DFT results

Crystal  Space group  System  Method  Ionization potential [eV]
Rb2Mn3O4  C2/c  (20-1) surface, ending in O over MnO, from the bulk band edges  r²SCAN+U  2.90
La7Mo7O30  R-3  (11-20) surface, ending in O over O and La, from the bulk band edges  hybrid DFT (HSE06)  4.93